r2SCAN+rVV10 predicts that monoclinic PdTiSe4 (P2/m) has a bulk modulus of 35 GPa.

r2SCAN meta-GGA gives hexagonal Zr3Ni4Si2 (P-62m) a bulk modulus of 170 GPa.

r2SCAN meta-GGA predicts that tetragonal Cu2RhGa (P4/mmm) has a bulk modulus of 183 GPa.

r2SCAN+U predicts that triclinic CoMn2(PO4)3 (P-1) has a bulk modulus of 146 GPa.

r2SCAN meta-GGA gives tetragonal YPd9Al2 (P4/mmm) a bulk modulus of 163 GPa.

r2SCAN+rVV10 gives triclinic C24H22Cl2CoN6O2 (P-1) a bulk modulus of 13 GPa.

r2SCAN meta-GGA gives monoclinic Ti8V2Fe (C2/m) a bulk modulus of 106 GPa.

r2SCAN meta-GGA gives orthorhombic ZrNbAs (Pnma) a bulk modulus of 166 GPa.

r2SCAN meta-GGA predicts that PrCo2As2 (I4/mmm) has a bulk modulus of 109 GPa.

r2SCAN meta-GGA predicts that rhombohedral YMgPt4Al2 (R-3m) has a bulk modulus of 138 GPa.

r2SCAN meta-GGA gives cubic Ca12AgZn6 (Im-3) a bulk modulus of 25 GPa.

r2SCAN meta-GGA predicts that tetragonal CaAg3Zn (I4mm) has a bulk modulus of 65 GPa.

r2SCAN+rVV10 predicts that tetragonal BaCuSe2 (P4/nmm) has a bulk modulus of 53 GPa.

r2SCAN+U predicts that monoclinic Co3NbO8 (Cc) has a bulk modulus of 142 GPa.

r2SCAN meta-GGA predicts that tetragonal La2MgCu2 (P4/mbm) has a bulk modulus of 52 GPa.

r2SCAN meta-GGA predicts that monoclinic LaY4Se5 (C2/m) has a bulk modulus of 81 GPa.